According to r2SCAN meta-GGA, Hf2ZrN2 [#166] has an elongation of the equilibrium morphology of 1.13, a flatness of the Wulff polyhedron of 1, a fraction of the Wulff shape covered by the predominant {hkl} family of 94 %, an area-weighted mean surface energy from the Wulff construction of 1.755 J/m², a 5 nm particle formation energy of -1.391 eV atom⁻¹ and a degree of sphericity of the equilibrium crystal habit of 0.83.

According to r2SCAN meta-GGA, half-Heusler YPdBi has an elongation of the equilibrium morphology of 1, a flatness of the Wulff polyhedron of 1, a fraction of the Wulff shape covered by the predominant {hkl} family of 50 %, an area-weighted mean surface energy from the Wulff construction of 1.094 J/m², a 5 nm particle formation energy of -0.836 eV atom⁻¹ and a degree of sphericity of the equilibrium crystal habit of 0.94.

At the r²SCAN+rVV10 level, ZrTe3 [#11] shows an elongation of the equilibrium morphology of 1.88, a flatness of the Wulff polyhedron of 1.65, a fraction of the Wulff shape covered by the predominant {hkl} family of 43 %, an area-weighted mean surface energy from the Wulff construction of 0.33 J/m², a 5 nm particle formation energy of -0.740 eV atom⁻¹ and a degree of sphericity of the equilibrium crystal habit of 0.80.

According to r²SCAN+rVV10, Sc8Se3S4 [#12] has an elongation of the equilibrium morphology of 1.01, a flatness of the Wulff polyhedron of 1, an area-weighted mean surface energy from the Wulff construction of 0.794 J/m², a 5 nm particle formation energy of -1.715 eV atom⁻¹ and a degree of sphericity of the equilibrium crystal habit of 0.81.

According to r²SCAN+rVV10, Mg3Pd4In2 [#164] has an elongation of the equilibrium morphology of 1, a flatness of the Wulff polyhedron of 1.13, a fraction of the Wulff shape covered by the predominant {hkl} family of 32 %, an area-weighted mean surface energy from the Wulff construction of 1.292 J/m², a 5 nm particle formation energy of -0.452 eV atom⁻¹ and a degree of sphericity of the equilibrium crystal habit of 0.94.

According to r²SCAN+rVV10, BiInTe2 [#160] has an elongation of the equilibrium morphology of 1, a flatness of the Wulff polyhedron of 1.271, a fraction of the Wulff shape covered by the predominant {hkl} family of 30 %, an area-weighted mean surface energy from the Wulff construction of 0.36 J/m², a 5 nm particle formation energy of -0.147 eV atom⁻¹ and a degree of sphericity of the equilibrium crystal habit of 0.94.

According to r2SCAN meta-GGA, delafossite AgInO2 [R-3m] has an elongation of the equilibrium morphology of 1.52, a flatness of the Wulff polyhedron of 1, a fraction of the Wulff shape covered by the predominant {hkl} family of 74.5 %, an area-weighted mean surface energy from the Wulff construction of 0.87 J/m² and a degree of sphericity of the equilibrium crystal habit of 0.85.

At the r2SCAN meta-GGA level, Ta6Ga5 [#194] shows an elongation of the equilibrium morphology of 1, a flatness of the Wulff polyhedron of 1.06, a fraction of the Wulff shape covered by the predominant {hkl} family of 45.2 %, an area-weighted mean surface energy from the Wulff construction of 2.21 J/m², a 5 nm particle formation energy of 0.032 eV atom⁻¹ and a degree of sphericity of the equilibrium crystal habit of 0.96.

At the r²SCAN+rVV10 level, Sc5Te6 [#12] shows an elongation of the equilibrium morphology of 1.01, a flatness of the Wulff polyhedron of 1.01, a fraction of the Wulff shape covered by the predominant {hkl} family of 61 %, an area-weighted mean surface energy from the Wulff construction of 0.53 J/m², a 5 nm particle formation energy of -1.286 eV atom⁻¹ and a degree of sphericity of the equilibrium crystal habit of 0.83.

At the r2SCAN meta-GGA level, HfZrCo4B4 [P4/mmm] shows an elongation of the equilibrium morphology of 1, a flatness of the Wulff polyhedron of 1.22, a fraction of the Wulff shape covered by the predominant {hkl} family of 40 %, an area-weighted mean surface energy from the Wulff construction of 2.91 J/m², a 5 nm particle formation energy of -0.388 eV atom⁻¹ and a degree of sphericity of the equilibrium crystal habit of 0.95.

According to r2SCAN meta-GGA, KCaFe4P4 [#123] has an elongation of the equilibrium morphology of 1, a flatness of the Wulff polyhedron of 2.68, a fraction of the Wulff shape covered by the predominant {hkl} family of 41 %, an area-weighted mean surface energy from the Wulff construction of 0.709 J/m², a 5 nm particle formation energy of -0.498 eV atom⁻¹ and a degree of sphericity of the equilibrium crystal habit of 0.80.

According to r2SCAN meta-GGA, Ruddlesden-Popper Sr3Mo2O7 [#139] has an elongation of the equilibrium morphology of 1, a flatness of the Wulff polyhedron of 1.297, a fraction of the Wulff shape covered by the predominant {hkl} family of 38 %, an area-weighted mean surface energy from the Wulff construction of 1.10 J/m², a 5 nm particle formation energy of -2.576 eV atom⁻¹ and a degree of sphericity of the equilibrium crystal habit of 0.89.

According to r2SCAN meta-GGA, Sc3GaO6 [R-3] has an elongation of the equilibrium morphology of 1, a flatness of the Wulff polyhedron of 1, a fraction of the Wulff shape covered by the predominant {hkl} family of 36 %, an area-weighted mean surface energy from the Wulff construction of 1.461 J/m², a 5 nm particle formation energy of -3.271 eV atom⁻¹ and a degree of sphericity of the equilibrium crystal habit of 0.93.

At the r2SCAN meta-GGA level, ScRuGe2 [#55] shows an elongation of the equilibrium morphology of 1.15, a flatness of the Wulff polyhedron of 1.002, a fraction of the Wulff shape covered by the predominant {hkl} family of 30 %, an area-weighted mean surface energy from the Wulff construction of 1.46 J/m², a 5 nm particle formation energy of -0.497 eV atom⁻¹ and a degree of sphericity of the equilibrium crystal habit of 0.93.

According to r2SCAN meta-GGA, ScNi3B2 [#74] has an elongation of the equilibrium morphology of 1.04, a flatness of the Wulff polyhedron of 1.04, a fraction of the Wulff shape covered by the predominant {hkl} family of 18 %, an area-weighted mean surface energy from the Wulff construction of 2.276 J/m², a 5 nm particle formation energy of -0.380 eV atom⁻¹ and a degree of sphericity of the equilibrium crystal habit of 0.97.

According to r2SCAN meta-GGA, TaTc [#221] has an elongation of the equilibrium morphology of 1, a flatness of the Wulff polyhedron of 1, a fraction of the Wulff shape covered by the predominant {hkl} family of 46.1 %, an area-weighted mean surface energy from the Wulff construction of 3.33 J/m², a 5 nm particle formation energy of -0.170 eV atom⁻¹ and a degree of sphericity of the equilibrium crystal habit of 0.97.